Calculated properties

crystal & system & method & remark & result \\
\hline
single Mg-for-Si substitution in the top atomic layer of the Si-terminated (112) facet of tetragonal-phase MoSi$_2$ & - & BEEF-vdW on rescaled rev-vdW-DF2 geometries & the same calculation in rev-vdW-DF2 missed its lab check on pure metals & substitution energy of Mg for Si relative to bulk Mg and bulk Si -0.27 eV; seg. energy (ref. like site at depth 4.4 Å, negative favors this site) -1.75 eV \\
F in place of one Si atom 0.3 Å below the Si-terminated C49-TiSi2(021) surface & axes a < c < b, F relaxes off the site & rev-vdW-DF2 & this method missed its lab check on pure metals; the real surface would probably be partly covered by its own adatoms & ΔE for host + HF(g) → host with F replacing one Si + ½ H$_2$(g) + Si(s) -0.91 eV; seg. energy (ref. like site at depth 5.1 Å, negative favors this site) -2.99 eV \\
one zinc atom incorporated on the iridium sublattice of IrSi at 0.8 Å below the silicon-terminated (011) face & unit cell with b < a < c & r2SCAN+rVV10 on rescaled rev-vdW-DF2 geometries & the same calculation in rev-vdW-DF2 missed its lab check on pure metals & substitution energy of Zn for Ir relative to bulk Zn and bulk Ir 0.59 eV \\
substitutional Si at a site 4.3 Å below the Rh(111) surface & - & BEEF-vdW on rescaled rev-vdW-DF2 geometries & the same calculation in rev-vdW-DF2 missed its lab check on pure metals & substitution energy of Si for Rh relative to bulk Si and bulk Rh -1.16 eV \\
N substituting for one Ru atom 0.8 Å beneath the stepped Ru(10$\bar{1}$5) surface & N moves off-site on relaxation & rev-vdW-DF2 & this method missed its lab check on pure metals; metastable, as a structure with a displaced host atom lies over 1 eV lower & substitution energy E$_{sub}$ with NH$_3$ gas minus 3/2 H$_2$ as the N reservoir and solid Ru as the Ru reservoir 1.93 eV; seg. energy (ref. like site at depth 3.9 Å, negative favors this site) -1.70 eV \\
one phosphorus atom incorporated on the cobalt sublattice of CoSi$_2$ at 0.7 Å below the silicon-terminated (111) face & - & RPBE on rescaled rev-vdW-DF2 geometries & the same calculation in rev-vdW-DF2 missed its lab check on pure metals; the thin clean slab is slightly more stable with its upper planes slid & E$_{sub}$ (P from PH$_3$(g) − 3/2 H$_2$(g), Co to FM bulk Co) 0.94 eV; seg. energy (ref. like site at depth 3.8 Å, negative favors this site) -0.71 eV \\
Ta substituting for one Si atom at a depth of 4.6 Å in Si-terminated NiSi$_2$(111) & - & rev-vdW-DF2 & this method missed its lab check on pure metals & substitution energy of Ta for Si relative to bulk Ta and bulk Si 0.78 eV \\
one Cl atom filling a single Si vacancy 0.3 Å beneath the Ni/Si-terminated (111) facet of NiSi & unit cell with b < a < c, Cl leaves the site during geometry optimization & rev-vdW-DF2 & this method missed its lab check on pure metals & ΔE for host + HCl(g) → host with Cl replacing one Si + ½ H$_2$(g) + Si(s) 0.01 eV; seg. energy (ref. like site at depth 4.9 Å, negative favors this site) -2.90 eV \\
one germanium atom incorporated on the titanium sublattice of Al$_3$Ti at 1.3 Å below the aluminum-terminated (110) face & Ge moves off-site on relaxation & r2SCAN+rVV10 on rescaled rev-vdW-DF2 geometries & the same calculation in rev-vdW-DF2 missed its lab check on pure metals & substitution energy of Ge for Ti relative to bulk Ge and bulk Ti 2.32 eV; seg. energy (ref. like site at depth 4.0 Å, negative favors this site) 0.00 eV \\
Mo on Ti's site in amorphous TiN & mean over sites & r²SCAN & not checked against measurements; a learned potential made the glass & substitutional defect formation energy (bulk Mo and bulk Ti reservoirs) 2.46 eV \\
one tungsten atom incorporated on the aluminum sublattice of Al$_3$Sc at 4.9 Å below the Al/Sc-terminated (111) face & - & BEEF-vdW on rescaled rev-vdW-DF2 geometries & the same calculation in rev-vdW-DF2 missed its lab check on pure metals & substitution energy of W for Al relative to bulk W and bulk Al 1.47 eV \\
Mo on W's site in amorphous W2N & mean over sites & PBEsol on r2SCAN geometries & not checked against measurements; a learned potential made the glass & substitutional defect formation energy (bulk Mo and bulk W reservoirs) -0.14 eV \\